According to r2SCAN meta-GGA, Y2O2(O2) (P31m, No. 157) has a lattice mismatch strain on Si(111) (best symmetry-preserving match) of 1.5 %, a minimum matching area on Si(111) within 2% lattice mismatch of 39 Å², an ε_misfit for the best simple lattice match to Si(111) without symmetry breaking of 1.5 % and an epitaxial strain on Si(111) (best simple match) of 1.5 %.